When Sc₂PdB₆ (scandium palladium boride) (space group Pbam, #55) is calculated with DFT (r2SCAN), the Pd-site Vzz is 1.96 ×10²¹ V/m², the η of the EFG at Pd is 0.39, the magnitude of the Pd quadrupole coupling constant is 31.4 MHz and the highest pure quadrupole resonance frequency of palladium is 9.14 MHz.
We ran DFT (r2SCAN) on the Pd-Pt-Zn compound PdPtZn₂ (space group P4/mmm, #123) and found that its number of 4d electrons per palladium atom in filled states is 9.5, its normalized first moment of the occupied Pd 4d projected density of states about EF is -3.32 eV, its number of 5d electrons per platinum atom in filled states is 9.4, its normalized first moment of the occupied Pt 5d projected density of states about EF is -3.41 eV, its number of 3d electrons per zinc atom in filled states is 10 and its normalized first moment of the occupied Zn 3d projected density of states about EF is -7.49 eV.